{"compound": "BiSbTe3", "space_group": "C2/m", "method": "MACE-MPA-0+D3(BJ) (machine-learned potential)", "enthalpy of formation [eV atom⁻¹]": -0.19}
{"compound": "RhSn2", "space_group": "Fm-3m", "system": "+2% biaxial strain in the (001) plane, other dimensions held", "method": "HISS", "computed bandgap [eV]": 0.00, "measured": "unstrained RhSn2 (C16, I4/mcm): band gap 0 eV (a metal, no gap)"}
{"compound": "Ca6AlGa3As8", "space_group": "P1", "method": "DFT-r2SCAN", "directional harmonic mean hole mass ⟨1/mh*⟩⁻¹ [mₑ]": 0.257, "frequency of the highest optical mode at Γ in the computed cell [1/cm]": 344.2, "ΔH_mix relative to Ca3Al2As4 (C2/c) and Ca3Ga2As4 (C2/c) [meV per atom]": 0.189}
{"compound": "CdIn4P4Se", "space_group": "R3m", "system": "+1.2% shear strain between [1-100] and [11-20]", "method": "AM05", "computed minimum direct band gap [eV]": 0.404}
{"compound": "Cd3ZnSeTe3", "space_group": "R3m", "method": "DFT-HSE06", "computed minimum direct band gap [eV]": 1.270}
{"compound": "ZnAg6Al", "space_group": "P-6m2", "system": "on the lattice of MgAg6Al", "method": "DFT-r2SCAN", "average nearest-neighbour interatomic distance [Å]": 2.856, "mean Zn-site bond distance (CN = 12) [Å]": 2.880}
{"compound": "LiThNSe", "space_group": "R-3m", "system": "+2.25% shear strain between [11-20] and [1-100]", "method": "DFT-HSE06", "computed minimum direct band gap [eV]": 2.904, "strain energy Es [meV per atom]": 1.359, "shearing stress [GPa]": 1.021}
{"compound": "LiInTe2", "space_group": "P-3m1", "system": "-0.75% uniaxial strain along [11-20]", "method": "DFT-PBEsol", "remark": "doubtful: the gap is so narrow that the bands may be crossed or inverted", "computed minimum direct band gap [eV]": 0.878, "measured": "unstrained LiInTe2 (chalcopyrite, I-42d): band gap 1.46 eV"}
{"compound": "Mg2La2Ag3AuIn2", "space_group": "C2", "system": "on the lattice of Mg2La2Ag3AuAl2", "method": "BLYP", "near-Fermi-level density of states (DOS, window half-width ≈ 0.2 eV) [states/eV per atom]": 0.747}
{"compound": "B20 RuGe", "space_group": "P213", "system": "+1% uniaxial strain along [110], other dimensions held", "method": "DFT-PBEsol", "strain energy Es [meV per atom]": 1.442, "uniaxial stress (tension positive) [GPa]": 3.242}
{"compound": "chalcopyrite ZnSnP2", "system": "+0.8% biaxial strain in the (100) plane", "method": "DFT-PBEsol", "strain energy Es [meV per atom]": 0.951, "mean in-plane stress σ∥ (positive = tensile) [GPa]": 0.847}
{"compound": "KNbS2", "space_group": "P-6m2", "method": "PBEsol on HSE06 bands + spin-orbit coupling", "electron mobility (directional average, 300 K) [cm²/(V s)]": 51.51, "μn (⊥ c, T = 300 K) [cm²/(V s)]": 69.20, "300 K electron mobility along the crystallographic c-axis [cm²/(V s)]": 16.10, "directionally averaged hole mobility at 300 K [cm²/(V s)]": 217.4, "μh,ab (300 K) [cm²/(V s)]": 229.8, "μh,c (300 K) [cm²/(V s)]": 192.7}